Calculated properties

Compound  Space group  Case  Method  Theoretical band gap [eV]  lab value
Zr3O5  C2/c  -  r2SCAN-L  0.00  -
WNiP  P-62m  -1.2% [0001] uniaxial strain  rSCAN  0.00  -
Ti3Co3RuAl  C2221  strained +6.75% in shear between [100] and [010]  DFT-r2SCAN  0.00  -
Hf3VCo4  P4/mmm  -2% biaxial strain in the (001) plane  HISS  0.00  -
FePtAs6  C2/m  -  HLE16  0.00  -
SrPdCu4  P-6m2  -  GAM  0.00  -
C4H10N2O4  Pccn  (010) biaxial strain, ε = -2%  rVV10  4.93  -
ordered Hf0.5Zr0.5O2  Cmmm  -  GLLB-SC  6.73  -
Hf2Pd3Au4  C2/m  -  DFT-HSE06  0.00  -
CaIn2SiO6  Cc  (001) biaxial strain, ε = -3.6%  r2SCAN0  5.03  -
wurtzite zinc(II) selenide  P63mc  -3% [11-20] uniaxial strain  DFT-HSE06  2.27  unstrained ZnSe (wurtzite, P63mc): band gap 2.8 eV (0 K, direct)
Sc3Ga  Immm  -  rMS-RPBEl  0.00  -